DFT results

## monoclinic Y3Se2S2 (space group C2/m), (001) surface plane, slab thickness = 20.4 Å
GGA-PBEsol results
electronic density of states near the Fermi level (within about 0.2 eV): 0.266 states/eV per atom